Calculated properties

VNbC2 (space group R-3m), neutral vacant Nb site (Va_Nb), 28-site supercell by DFT-PBEsol => average nearest-neighbor outward relaxation at the defect site -0.008 Å, maximum atomic displacement in the host lattice 0.125 Å
Zn2Cd3MgTe6 (space group P3m1), neutral vacant Zn site (Va_Zn) (site 2 of 2), 36-site supercell by DFT-PBEsol => average nearest-neighbor outward relaxation at the defect site -0.076 Å, maximum atomic displacement in the host lattice 0.439 Å
Al4GeO8 (space group C2/m), neutral vacant O site (Va_O) (next to 2 Al and 1 Ge), 26-site supercell by DFT (r2SCAN) => average nearest-neighbor outward relaxation at the defect site -0.036 Å, maximum atomic displacement in the host lattice 0.266 Å
selenium (space group P3121), neutral single vacancy (Va_Se), 27-site supercell by DFT-PBEsol => average nearest-neighbor outward relaxation at the defect site -0.050 Å, maximum atomic displacement in the host lattice 0.176 Å
CsTiF3 (space group Pm-3m), neutral Ti vacancy, 40-atom cell by DFT-PBEsol => average nearest-neighbor outward relaxation at the defect site 0.217 Å, maximum atomic displacement in the host lattice 0.217 Å
B4AlNSb4 (space group Cm), neutral vacant Sb site (Va_Sb) (site 4 of 4), 30-site supercell by DFT (r2SCAN) => average nearest-neighbor outward relaxation at the defect site 0.072 Å, maximum atomic displacement in the host lattice 0.634 Å
BiCoZr (space group F-43m), neutral Zr on the Co site (Zr_Co), 24-site supercell by DFT (r2SCAN) => average nearest-neighbor outward relaxation at the defect site 0.169 Å, maximum atomic displacement in the host lattice 0.243 Å
GaB2AsSb2 (space group Cm), neutral B on the Ga site (B_Ga), 30-site supercell by DFT-PBEsol => average nearest-neighbor outward relaxation at the defect site -0.233 Å, maximum atomic displacement in the host lattice 0.241 Å